First-principles data

| Crystal | Symmetry | System | Functional | Magnetic moment [μB per atom] |
|---|---|---|---|---|
| V₂MnBaK₂O₈ | No. 164 | (11-20) plane strained biaxially by -1% | mBJ | 0.36 |